Computed values

We ran r2SCAN on HSE06 geometries on substitutional Ru on the Zr site in baddeleyite (zirconium dioxide) (charge +1, spin 3/2, about C1 symmetry, nucleus: O with 1 Ru at 1.91 Å and 2 Zr at 2.26 to 2.27 Å, 1.91 Å from the atom with the most spin) and found that its quadrupole coupling eQVzz/h of ¹⁷O is -4.86 MHz and its net spin on the atom (in its Voronoi cell) is 0.229 electrons.
When cation-deficient wurtzite Zn₀.₆₇Mg₀.₃₃O with 2.08% of cation sites vacant to compensate Si on 2.08% of cation sites (zero stress, one Zn₃₀Mg₁₆SiO₄₈ special quasirandom structure (SQS), single-domain) is calculated with r2SCAN+rVV10 (remark: not checked against measurements), the piezoelectric constant e33 is 1.48 C/m², the piezoelectric constant e31 is -0.66 C/m², the piezoelectric constant e15 is -0.48 C/m² and the piezoelectric constant e31,f of a clamped film is -1.47 C/m².
When Ag at the fcc Rh Σ7 (321)[1̄11] symmetric tilt GB (solute concentration at the boundary of 1 atom/0.81 nm²) is calculated with r²SCAN (remark: this method missed its lab check), the segregation energy from a substitutional site in bulk Rh (negative if bound) (most stable site) is -0.30 eV.
We ran LC-ωPBE-D3(BJ)/SMD//B3LYP-D4 on Zr–O bond cleavage in Zr(OH)₃-OZr(OH)₃ (a cluster model of ZrO₂) by F⁻ in aqueous solution (+1 explicit H₂O, etchant 1 mol/L, metal coordinates the incoming group first) (remark: this method missed its lab check; includes the metal's uptake of water; the metal may hold too few waters; with so few waters the separated reactants lie too high, so the etchant seems too reactive; forms with a further bridge, which can be much lower, were left out) and found that its Gibbs energy of the product complex relative to the separated reactants (25 °C) is -34.8 kJ/mol.
We ran HSE06 on r2SCAN geometries on an H on metal at an O vacancy holding one H (charge -1; with two electrons trapped on metals) in non-crystalline In–Ga–Zn oxide with [In]:[Ga]:[Zn] = 1:1:2 (remark: such values missed their lab check, which had only other elements; a learned potential made the glass; most sites may ionize in a larger cell; some sites include a lasting rearrangement of the glass; most sites are probably less stable than at charge +1) and found that its size of the quadrupole coupling C_Q of ²H (mean over 29 sites) is 0.064 MHz, its size of the quadrupole coupling C_Q of ²H (lowest of 29 sites) is 0.032 MHz, its size of the quadrupole coupling C_Q of ²H (highest of 29 sites) is 0.101 MHz, its scatter (1σ) of the size of the quadrupole coupling C_Q of ²H (over 29 sites) is 0.019 MHz, its size of the quadrupole coupling C_Q of ²H (mean over the 8 sites where it's bonded to 1 Ga and 1 Zn) is 0.078 MHz and its size of the quadrupole coupling C_Q of ²H (mean over the 5 sites where it's bonded to 1 In and 1 Zn) is 0.065 MHz.
We ran HSE06 on r2SCAN geometries on a Zn atom (neighbours O at 1.94, 2.02, 2.03, 2.06 and 2.29 Å; nearest metal Zn at 2.97 Å; 2.92 Å from the defect) at interstitial H (charge +1; as a hydroxyl; nearest metals Zn at 2.3 Å, Zn at 2.5 Å, In at 2.7 Å, In at 2.7 Å and In at 2.7 Å) in non-crystalline In-Zn oxide of metal composition In:Zn = 1:2 (remark: such values missed their lab check; a learned potential made the glass; the sign means little, as η is near 1) and found that its quadrupole coupling C_Q of ⁶⁷Zn is -12.9 MHz and its field-gradient asymmetry η is 0.97.
When an O atom (bonded to 2 Ga and 2 Zn; 2.70 Å from the defect) at an O vacancy holding two H (charge 0; as two H on metals; the missing O was bonded to 2 Ga and 1 Zn; nearest metals Ga at 1.7 Å, Ga at 1.9 Å, Zn at 2.0 Å, Zn at 3.0 Å and Ga at 3.1 Å) in non-crystalline Ga-Zn oxide of metal composition Ga:Zn = 2:1 is calculated with LAK on r2SCAN geometries (remark: such values missed their lab check; a learned potential made the glass), the quadrupole coupling C_Q of ¹⁷O is -3.97 MHz.
We ran r2SCAN + T-matrix on substitutional Ni on the B site in c-boron phosphide (in the q = +1 charge state) (remark: not checked against measurements; rough, as its electronic state depends on the k-points) and found that its lowest resonant phonon-scattering frequency (sharp or broad, from the scattering phase shifts) is 4.3 THz.